[PBEsol] La3S4 [I-43d] (remark: doubtful: the average over energy may be far from the value at the Fermi level itself, and can even change the other way): density of states within about 0.4 eV of the Fermi level = 0.645 states/eV per atom